TiZrCrN₃ (I4mm) / SevenNet-0 (machine-learned potential) / formation energy: -1.2 eV per atom
L11 NiCu (R-3m) / PBEsol / mean Fermi velocity: 3.478 10⁵ m/s
InAlN₂ (P3m1), P3m1-type order, 50% pairs of dissimilar atoms / PET-OMat-S (machine-learned potential) / energy relative to the P3m1 order with 25% unlike pairs: 0.332 meV/atom
TaW3Mo2 (Cm), -1% uniaxial strain along [010] / PBEsol / density of states within about 0.2 eV of the Fermi level: 0.414 states/eV per atom / energy relative to the unstrained cell: 1.804 meV/atom / uniaxial stress, positive in tension: -3.439 GPa
Hf₄NbN₅ (Immm) / PBE / density of states within about 0.2 eV of the Fermi level: 0.348 states/eV per atom
CdZn₂S₃ (P3m1), -3.6% [1-100] uniaxial strain, lateral dimensions fixed / TPSS / electron effective mass: 0.17 electron masses
rhombohedral vanadium sesquioxide, under +4.5% shear between [0001] and [1-100] / PBEsol (remark: doubtful) / density of states within about 0.2 eV of the Fermi level: 0.341 states/eV per atom / spin polarisation near the Fermi level: 20.58 %
B2 ScCd (Pm-3m), at 1 GPa / PBE / volume: 22 Å³ per atom